α-cristobalite SiO2(101) with 4.9 single silanols per nm², band of the Hf-S stretch of SH bonded to Hf (mixed with the torsion of SH bonded to Hf; one mode per cell) at the reacting site after the step O-HfBr3* + H2S → O-HfBr2(SH)* + HBr (earlier: HfBr4 binds at O-H and loses Br as HBr), 1.6 nm² cell by r²SCAN+rVV10 (remark: such values missed their lab check in r2SCAN+rVV10; the product may have lower forms; less sure, as it couples to atoms that were held) → harmonic vibrational wavenumber ν̃ 338 cm^-1, ω_harm (D in place of H) 328 cm^-1